First-principles data

Q: What does DFT-PBEsol give for Ba2 Mg1 Rh1 [R3m, No. 160]?
A: The softest optical mode frequency at q = 0 (negative if unstable) is 53.31 cm-1.

Task: estimate the Stillinger-Weber (force field) result for Cd1 Hg1 Se4 Zn2 [P-42m, No. 111] (shear strain of +1.5% between the [110] and [001] directions).
Answer: softest optical mode frequency at q = 0 (negative if unstable) 81.70 cm-1

Task: estimate the SevenNet-l3i5 (machine-learned potential) result for La2PtCuP2 [P-6m2].
Answer: softest optical mode frequency at q = 0 (negative if unstable) -29.28 cm-1

Task: estimate the DFT-r2SCAN result for Al1 As2 Ga5 N4 [P3m1, No. 156].
Answer: softest optical mode frequency at q = 0 (negative if unstable) 43.61 cm-1

Q: What does r²SCAN+D3(BJ) give for trigonal Se [P3121] (+1.5% uniaxial strain along [1-100], other dimensions held) (remark: doubtful: it relaxed to a cell whose proportions differ from the given one's by over 8%)?
A: The softest optical mode frequency at q = 0 (negative if unstable) is 103.5 cm-1.

Task: estimate the DFT-PBEsol result for Mo1 N2 Ta1 [P-6, No. 174].
Answer: softest optical mode frequency at q = 0 (negative if unstable) 139.7 cm-1, basal-plane resistivity due to electron-phonon scattering at 300 K 101.4 μΩ·cm, phonon resistivity ρph parallel to c at T = 300 K 36.47 μΩ·cm, e-ph coupling constant 0.744 and electron mean free path λ (300 K) 2.400 nm

Task: estimate the HISS result for In1 Mg3 N3 [P4/mmm, No. 123].
Answer: softest optical mode frequency at q = 0 (negative if unstable) 106.0 cm-1

Task: estimate the MACE-MPA-0 (machine-learned potential) result for Co1 F6 Y1 [R-3, No. 148].
Answer: softest optical mode frequency at q = 0 (negative if unstable) 48.27 cm-1

Q: What does DFT-HSE06 give for Mn2CoZn [P4mm]?
A: The softest optical mode frequency at q = 0 (negative if unstable) is 144.2 cm-1.

Task: estimate the DFT-HSE06 result for Ca1 Ga2 Ni1 Ru1 [I-4m2, No. 119].
Answer: softest optical mode frequency at q = 0 (negative if unstable) 115.3 cm-1

Q: What does DFT-r2SCAN give for MAX-phase Nb2GaC (+2.4% (11-20) biaxial strain, out-of-plane dimension fixed)?
A: The softest optical mode frequency at q = 0 (negative if unstable) is 73.78 cm-1.

Q: What does N12 give for Eu2 Fe1 H6 [Fm-3m, No. 225] (under biaxial strain of +0.5% in the (001) plane)?
A: The softest optical mode frequency at q = 0 (negative if unstable) is 110.9 cm-1.

Task: estimate the DFT-PBEsol result for MoCo2Au2 [P-3m1].
Answer: softest optical mode frequency at q = 0 (negative if unstable) 31.09 cm-1

Task: estimate the DFT-PBEsol result for Al3 As3 In1 Sb1 [P3m1, No. 156].
Answer: softest optical mode frequency at q = 0 (negative if unstable) 36.37 cm-1

Q: What does PET-OMAD-S (machine-learned potential) give for Ga1 O1 Sc3 [Pm-3m, No. 221] (keeping the Sc3AlO lattice)?
A: The softest optical mode frequency at q = 0 (negative if unstable) is 136.7 cm-1.

Task: estimate the SevenNet-0 (machine-learned potential) result for Al4 As6 B1 In1 [P3m1, No. 156].
Answer: softest optical mode frequency at q = 0 (negative if unstable) 34.24 cm-1